First-principles data

Hf₂TlC in P6₃/mmc was studied in r2SCAN, where its volume equals 18 Å³/atom.